Simulation summary

Formula; Space group; System; Functional; Remark; Result
CdO; Fm-3m; -; WC; -; "density of states within about 0.2 eV of the Fermi level 0.235 states/eV per atom; mean Fermi velocity 2.312 10⁵ m/s"
ScTaS₄; P2/m; (100) plane strained biaxially by +1.6%; DFT-LDA; -; "density of states within about 0.2 eV of the Fermi level 0.112 states/eV per atom; energy relative to the unstrained cell 5.067 meV/atom; mean in-plane stress, positive in tension 2.586 GPa"
ordered Si₀.₅Ge₀.₅; I-4; -; AM05; -; hole mass (harmonic mean over directions) 0.149 m_e
LaYO3; R-3; -; GGA-PBEsol; -; volume 15.7 Å³/atom
CTe₂; Cmce; -; vdW-DF-C09; -; calculated band gap 0.23 eV
Na₃AlF₆; I4/mmm; 5 GPa; DFT-LDA; doubtful; hole mass (harmonic mean over directions) 4.445 m_e
C₆H₁₀O₆; C2; -; HSE06+D3; -; "shortest distance from H to its first shell of neighbours 1.008 Å; longest distance from H to its first shell of neighbours 1.099 Å"
Sr₃RuFe₂O₉; P-3m1; -; DFT-LDA; doubtful: it includes the strain energy of another functional's geometry; formation energy -2.32 eV/atom
C₇H₅NS₅; P-1; [100] axis strained by -1.5%, remaining dimensions unchanged; HSE06+D3(BJ); -; calculated band gap 1.69 eV
AuIn₂; Fm-3m; [001]–[110] shear strain: +3.6%; HSE; doubtful; energy relative to the unstrained cell 0.904 meV/atom
Cs₂TeO₃; P321; -; HSEsol; -; calculated smallest direct gap 4.773 eV
YCuSTe; P2₁/c; [010]–[100] shear strain: +1.5%; HSE; -; mean electron effective mass 0.50 m_e